SrAu₅Al₂ [Immm] | r²SCAN | zz component of the Sr electric-field-gradient tensor in its principal axis system: -3.57 ×10²¹ V/m² | quadrupole asymmetry parameter for strontium: 0.99 | magnitude of e²qQ/h at the Sr site: 26.3 MHz | max. NQR freq. (Sr): 4.02 MHz | zz component of the Al electric-field-gradient tensor in its principal axis system: 2.74 ×10²¹ V/m² | quadrupole asymmetry parameter for aluminum: 0.61
CsTlTeSe₃ [Cmcm] | r2SCAN+rVV10 | zz component of the Te electric-field-gradient tensor in its principal axis system: -19.8 ×10²¹ V/m² | quadrupole asymmetry parameter for tellurium: 0.13
Zr₂Ru₆C [Fm3̄m] | r²SCAN | zz component of the Zr electric-field-gradient tensor in its principal axis system: 0.00 ×10²¹ V/m² | zz component of the Ru electric-field-gradient tensor in its principal axis system: -5.90 ×10²¹ V/m² | quadrupole asymmetry parameter for ruthenium: 0.00 | magnitude of e²qQ/h at the Ru site: 65.7 MHz | max. NQR freq. (Ru): 19.7 MHz | zz component of the C electric-field-gradient tensor in its principal axis system: 0.00 ×10²¹ V/m²
Hf10VSnSb4 [I422] | r²SCAN | zz component of the Sb electric-field-gradient tensor in its principal axis system: 14.0 ×10²¹ V/m² | quadrupole asymmetry parameter for antimony: 0.66 | magnitude of e²qQ/h at the Sb site: 184 MHz | max. NQR freq. (Sb): 51.4 MHz